[DFT (r2SCAN)] Sr₂IrAu₃Ge₄ in P4̄m2, tetragonal, 193Ir Mössbauer spectrum: Ir quadrupole splitting = -0.61 mm/s, electric field gradient V_zz at Ir = -3.98 ×10²¹ V/m², iridium electric field gradient (EFG) asymmetry parameter = 0.00
[r²SCAN+rVV10] film of CaO₂(001) on Cu₃VS₄(100): ideal work of separation (W_sep) = 0.48 J m-2, interface dipole potential step ΔV = -0.72 eV
[r²SCAN+rVV10] film of MoN(101̄0) on Cu₃NbS₄(100): interface dipole potential step ΔV = -0.22 eV
[r²SCAN + spin-orbit coupling] Fe2Co in I4/mmm: m_L(Fe) with spins along the c direction = 0.053 μ_B, m_L(Co) with spins along the c direction = 0.067 μ_B, Fe orbital moment for magnetization along the a axis = 0.052 μ_B
[DFT (r2SCAN)] Y₃PdPtAgIn₃ in P6̄, hexagonal: electric field gradient V_zz at Pt = 37.9 ×10²¹ V/m², platinum electric field gradient (EFG) asymmetry parameter = 0.00
[DD-RSH-CAM] BiSiSe₃ in R3̄, rhombohedral, bromine at the selenium position (Br_Se): E(+/-) - E_VBM = 0.92 eV, E_CBM - E(+/-) = 0.47 eV
[DFT (r2SCAN)] BiNp₂N₂ in I4/mmm, tetragonal: Np–N nearest-neighbor distance = 2.25 Å, Bi–Np nearest-neighbor distance = 3.57 Å
[hybrid DFT (HSE06)] SnS₁₋ₓTeₓ (x = 0.75) in Pnma, orthorhombic, statistically disordered mixed crystal: calculated bandgap = 0.8 eV
[r²SCAN+rVV10 shifted to the HSE06 gap] C₁₀H₈N₄O₂ in P1̄, triclinic: Abbe number = 5.9
[r²SCAN+rVV10] film of MgSiAs₂(001) on AlGaAs₂(001) [zincblende (100)], fit 3: ideal work of adhesion = 2.37 J m-2
[DFT (r2SCAN)] tetragonal Mn3Ge in I4/mmm: Drude plasma energy ħΩ_p = 3.79 eV, plasma frequency along the direction where it is lowest = 3.67 eV, ħω_p (max) = 3.85 eV
[r²SCAN + spin-orbit coupling] TiFeSi in Amm2, orthorhombic: MCA constant = 0.032 MJ/m³, magnetocrystalline anisotropy (MCA) = 0.0078 meV per magnetic atom
[DFT (r2SCAN)] MgPd8Pt2 in C2/m: electric field gradient V_zz at Pt = -3.89 ×10²¹ V/m², platinum electric field gradient (EFG) asymmetry parameter = 0.00
[DFT (r2SCAN)] AgH3C5O3S in P-1, at 300 K: lattice thermal conductivity κ_L = 0.91 W/m-K, κ_L (isotopically pure) = 0.92 W/m-K, phonon thermal conductivity κ_ph in grains of size 100 nm = 0.77 W/m-K, lattice heat diffusivity = 0.52 mm²/s, heat-capacity-weighted anharmonic linewidth (% of frequency) = 4.1
[r²SCAN+rVV10 with HSE06 band edges] cubic ZnS(111)A/YOF(0001) interface: VBM of ZnS relative to YOF = 2.09 eV, CBM of ZnS relative to YOF = -1.16 eV
[hybrid DFT (HSE06)] SrMgSi in Pnma, orthorhombic, missing silicon atom (v_Si) (remark: further charges may be stable): E(2+/+) - E_VBM = 0.21 eV, E_CBM - E(2+/+) = 0.15 eV
[r²SCAN + spin-orbit coupling] Li₅VCl₈ in Cmmm, orthorhombic: m_L(V) with spins along the c direction = -0.035 μ_B, V orbital moment for magnetization along the a axis = -0.035 μ_B
[DFT (r2SCAN)] MoAuAl2 in P4/mmm: electric field gradient V_zz at Au = 37.4 ×10²¹ V/m², gold electric field gradient (EFG) asymmetry parameter = 0.00
[DFT (r2SCAN)] PdPtCuAu in P4mm, tetragonal: electric field gradient V_zz at Pt = -2.21 ×10²¹ V/m², platinum electric field gradient (EFG) asymmetry parameter = 0.00
[HSE06 + spin-orbit coupling] Rb₃HSe₂O₈ in C2/c, monoclinic, mobile holes (h⁺) (remark: The holes are so heavy that they may hop rather than move in bands, which the calculation assumes): Seebeck coefficient at 300 K and a carrier concentration of 1e+21 cm⁻³ = 137 uV/K
[DFT (r2SCAN)] La₃Au₂N in C2/c, monoclinic: electric field gradient V_zz at Au = 29.5 ×10²¹ V/m², gold electric field gradient (EFG) asymmetry parameter = 0.14, absolute value of the nuclear quadrupole coupling constant of gold = 391 MHz, Au NQR frequency ν_NQR (highest line) = 196 MHz
[DFT (r2SCAN)] BaSr(CO₃)₂ in C2/c, monoclinic, at 300 K: κ_L,a = 1.5 W/m-K, lattice thermal conductivity along the b axis = 1.6 W/m-K, κ_lat (c axis) = 1.4 W/m-K
[DFT (r2SCAN)] Sr₂Ca₃Mg₂ in Cmmm, orthorhombic: Drude plasma energy ħΩ_p = 3.17 eV, square root of the mean-square Fermi velocity = 4.15 ×10⁵ m/s, ρ_0λ product = 23.1 ×10⁻¹⁶ Ω m², plasma frequency along the direction where it is lowest = 1.75 eV, ħω_p (max) = 3.71 eV, ρλ along the most favorable axis = 17.3 ×10⁻¹⁶ Ω m²
[r²SCAN with HSE06 band edges] Ba₂Hf₃O₈ in C2/m, monoclinic, niobium at the hafnium position (Nb_Hf), site 4h at 0 0.26 0.5, in the growth that favours it most: midgap formation energy = -0.83 eV
[r²SCAN+rVV10] Cs₃Ge₂H₄ in C2/c, monoclinic: Ge–H nearest-neighbor distance = 1.61 Å, Cs–H nearest-neighbor distance = 2.96 Å
[DFT (r2SCAN)] Ag₂Al₂TeS₃ in C2, monoclinic: root-mean-square displacement of tellurium atoms along a at 298 K = 0.142 Å, RMS atomic displacement (Te, b axis, 298 K) = 0.110 Å, rms displacement of Te along c at 298 K = 0.115 Å, root-mean-square displacement of sulfur atoms along a at 298 K = 0.111 Å, RMS atomic displacement (S, b axis, 298 K) = 0.111 Å, rms displacement of S along c at 298 K = 0.112 Å
[DFT (r2SCAN)] Ba₃Ir(CN)₃ in P6₃/m, hexagonal, at 300 K: κ_lat (c axis) = 3.2 W/m-K
[r²SCAN + spin-orbit coupling] HfTe5 in Cmcm (remark: The undoped crystal's own electrons and holes change the coefficient by 10 μV/K or more up to 10¹⁹ per cm³ at 300 K, up to 10²⁰ at 600 K and up to 10²⁰ at 900 K, and the second set's often at heavier doping and lower temperature too. Those values, of which some even have their sign reversed, hang on the overlap, and on giving electrons and holes the same relaxation time. r2SCAN can close a real gap. HSE06 gives these bands a gap of 0.06 eV): intrinsic Seebeck coefficient along the a axis at 300 K = -39 uV/K, intrinsic Seebeck coefficient along the a axis at 600 K = -18 uV/K, intrinsic Seebeck coefficient along the a axis at 900 K = 1 uV/K
[hybrid DFT (HSE06)] Rb₈Br₃Cl₄ in C2/m, monoclinic: calculated E_g (direct) = 0.84 eV
[DFT (r2SCAN)] Rb₂AmO₃ in C2/m, monoclinic: E_coh = 4.30 eV per atom, theoretical density = 6.83 g/cc
[r²SCAN + spin-orbit coupling] Bi₄SiSe₇ in P3̄m1, trigonal (remark: The undoped crystal's own electrons and holes change the coefficient by 10 μV/K or more up to 10¹⁹ per cm³ at 300 K, up to 10²⁰ at 600 K and up to 10²¹ at 900 K, and the second set's often at heavier doping and lower temperature too. Those values, of which some even have their sign reversed, hang on the gap, and on giving electrons and holes the same relaxation time. r2SCAN usually makes a gap too narrow. HSE06 gives these bands a gap of 0.22 eV): intrinsic Seebeck coefficient along the c axis at 300 K = 68 uV/K, intrinsic Seebeck coefficient along the c axis at 600 K = 143 uV/K, intrinsic Seebeck coefficient along the c axis at 900 K = 133 uV/K
[hybrid DFT (HSE06)] MoS₂Cl₃ in P2₁/c, monoclinic: calculated bandgap = 2.2 eV